DFT results

At the PET-MAD-S 1.6 (machine-learned potential) level, Na3HgF6 in R3 shows a compression modulus of 45 GPa.
According to DFT-HSE06, ZrTiPt in P4/nmm has a compression modulus of 159 GPa.